Crystal  Case  Method  Result
[Te(HO2)2(OH)2(H2O)] in water  distorted square pyramidal, singlet, ligand bound by 2 O, protonated at O ×2; ligand, in any protonation state: peroxide  ωB97M-V/SMD//B3LYP-D4 with no outer waters  smallest Wiberg bond order of the Te–O bonds to the ligand 0.50; highest Te–O Wiberg bond index to the ligand 0.53; lowest Wiberg index between tellurium and a hydroxo ligand 0.73; Te–OH Wiberg bond order (highest value) 0.74; Te–OH₂ bond order (Wiberg) 0.08
[Bi(C2H4NO2)(OH)(H2O)3]⁺ cation in water  pentagonal pyramidal, singlet, ligand bound by 1 amine N and 1 carboxyl O; ligand, in any protonation state: glycinate  B3LYP-D4/C-PCM with no outer waters  harmonic frequency of the highest-energy normal mode 3832 cm⁻¹